the reaction Rh(C2H4)2(acac)* → Rh(CH3C(O)CHC(CH2)O)(C2H4)2* + H* on Rh(211) precovered with 4.5 Si per nm² (1.78 nm² cell, acac: acetylacetonate) was studied in harmonic transition-state theory on optB88-vdW//rev-vdW-DF2 (remark: the same calculation in rev-vdW-DF2 missed its lab check on clean surfaces' barriers; may be too fast, as any rise to the separated fragments isn't counted), where its log10 k_fwd (s⁻¹) at 200 °C equals 6.6, its log10 k_fwd (s⁻¹) at 300 °C equals 7.8, its log10 k_fwd (s⁻¹) at 400 °C equals 8.6 and its log10 of the reactive sticking coefficient at 300 °C equals 0.0.
Within PBEsol, polar orthorhombic (Pca21) Hf0.5Zr0.5O2 ((101) film at 0% biaxial strain, one quasi-random Hf16Zr16O64 cell, uniform polarization reversal with oxygen crossing the cation planes, through Pbcm) (remark: not checked against measurements) is found to have a barrier height for polarization switching of 157.8 meV per formula unit and a spontaneous polarization P_s (half the switched charge along c) of 66.9 μC/cm2.
Within HSE06, an O vacancy near the interface of amorphous La2O3 on amorphous HfO2 (3.5 Å into the amorphous La2O3 from interface 1, at a site bonded to 4 La, Fermi level at the VBM of amorphous La2O3, against O2 molecules) (remark: one site in one model; includes a wider rearrangement of the stack; not converged with the cell's size; not checked against measurements) is found to have an E_form(q = +1) of 1.90 eV, an E_form(q = 0) of 5.85 eV and an E_form(q = -1) of 10.44 eV.
an MFM capacitor at V = 0 (film: Pca21 Hf0.5Zr0.5O2 (001), both electrodes: TiN (111) with Ti termination) (8 cation layers, ordered alloy, rock-salt TiN pseudomorphic to the film, abrupt, single domain, P = 0 for cubic fluorite, electrode metal of the first plane at the top interface substituted by Ta, P pointing away from the top interface) was studied in TASK on r2SCAN+rVV10 geometries (remark: not checked against measurements; the film became distorted at an interface; the reference film became distorted at an interface), where its change in the top-interface n-type Schottky barrier height relative to the unmodified interface equals 0.07 eV.
interstitial C near the interface of SiO2 on 4H-SiC(11-20) (0.7 Å into the 4H-SiC from interface 2, bonded to 1 C + 3 Si at charge +2, bonded to 1 C + 3 Si at charge -2) was studied in HISS (remark: one site in one model; includes a wider rearrangement of the stack; the defect moves or rebonds away from this site; not converged with the cell's size; its depth differs with its charge; the same calculation in HSE06 missed its lab check), where its disproportionation energy U_eff for 2 D^q → D^(q+1) + D^(q−1), q = +1 equals 1.14 eV and its disproportionation energy U_eff for 2 D^q → D^(q+1) + D^(q−1), q = 0 equals 1.75 eV.
a single-atom Ti adsorbate on free-standing monolayer 2H-WSe2 at −2% biaxial strain was studied in dielectric-dependent range-separated hybrid r2SCAN (remark: the same atoms are lower as another defect; such values missed their lab check), where its ε(0/+) − E_v equals 1.40 eV, its E_c − ε(0/+) equals 1.26 eV and its ε(+1/0) − E_vac equals -4.30 eV.
Within DLPNO-CCSD(T)/CBS//B3LYP-D4 plus ωB97M-V/SMD solvation, H2O2-mediated oxidation of the silicon model compound Si(SiH3)3–H at the Si–H bond in aqueous solution (oxidation by a one-step mechanism, 1 mol dm⁻³ etchant, 3 explicit water molecules added) (remark: this method missed its lab check; the change with temperature is unreliable) is found to have a log10 of the pseudo-first-order Eyring rate constant per bond in s⁻¹ at 80 °C and 1 mol/L etchant of -11.0.
An O atom (in H2O, which has no bond to the surface; bonded to 2 H; accepting an H bond from N, donating an H bond to O) of reacted H2O2 (split into O (on Ti) and H2O (with no bond to the surface)) on (111)-oriented TiN with one NH on every N site of the next growth layer (at a coverage of 1.08/nm²) was studied in PBEsol ΔSCF on r2SCAN+rVV10 geometries (remark: not checked against measurements; an idealized termination; other products may be lower; a charge-transfer final state, so the main line may lie higher), where its O 1s core-level shift relative to O bonded to H and O in gas-phase H2O2 (adsorbate-free surface's work function added) equals -5.40 eV.
Vacancy-mediated migration of ruthenium in titanium disilicide (Cmcm, no. 63) (substituting for Ti, with an Ti vacancy partner, cell setting a < c < b, rich conditions bounded by the elemental phases or by spontaneous vacancy formation, other compounds neglected) was studied in optB86b-vdW on r2SCAN geometries (remark: the same calculation in r2SCAN missed its lab check; an upper bound; diffusion in real samples may be far faster), where its Ti-rich activation energy for diffusion via equilibrium vacancies equals 6.85 eV and its Si-rich activation energy for diffusion via equilibrium vacancies equals 5.16 eV.
a free-standing 6-cation-layer (0001) slab of hexagonal P-3m1 La2O3 (indexed on a 3.9 × 3.9 × 6.1 Å cell, 2×2 cell, bare, doped with 2 N for O and 1 O vacancy per 53 Å² cell, dopants in the second cation layer) was studied in LDA on r2SCAN+rVV10 geometries (remark: the same calculation in r2SCAN+rVV10 missed its lab check), where its seg. energy w.r.t. film centre (negative = favourable) equals -0.079 eV per N.
As on Ga's site next to As on Ga's site in zinc-blende GaAs (F-43m) (charge +2) was studied in r2SCAN (remark: such values missed their lab check; one k-point can split like atoms by about 0.3 eV), where its initial-state As 3d core-level binding energy shift relative to the pristine crystal for an atom 1.1 Å from the defect center equals 0.78 eV, its initial-state E_B(defective) − E_B(pristine) for As 3d, averaged over 2 atoms 2.3 Å from the defect center equals 1.89 eV, its initial-state E_B(defective) − E_B(pristine) for As 3d, averaged over 4 atoms 3.3 Å from the defect center equals 1.05 eV and its initial-state E_B(defective) − E_B(pristine) for As 3d, averaged over 2 atoms 4.5 Å from the defect center equals 0.74 eV.
The reaction O-H* + O-Ti(C5H5)(NMe2)2* → (O)2Ti(C5H5)(NMe2)* + HNMe2 (later ligand exchange; following O-H* + TiCp(NMe2)3 → O-Ti(C5H5)(NMe2)2* + HNMe2; the grafted Ti is bonded to one O of the surface) on amorphous SiO2 with 4.1 OH per nm² (1.45 nm² cell) was studied in HSE06-D3(BJ)//r2SCAN+rVV10 (remark: one patch of a glass that a learned potential made), where its calculated E_LUMO − E_HOMO of the thin slab before the step (surface states counted) equals 4.05 eV, its pre-reaction HOMO level of the slab relative to E_vac equals -5.74 eV, its E_LUMO of the slab vs. vacuum (before the step) equals -1.69 eV, its calculated energy gap of the reacted thin slab including surface states once any gaseous product has left equals 4.49 eV, its position of the slab's highest filled level on the vacuum scale following the reaction and release of any volatile product equals -6.19 eV and its position of the reacted slab's lowest empty electronic state relative to E_vac after release of any product gas equals -1.70 eV.